Computed values

[mBEEF] V6MoAl [Pm-3, #200], neutral Mo-site vacancy, 32 atoms per supercell: density of states within about 0.4 eV of the Fermi level = 1.153 states/eV per atom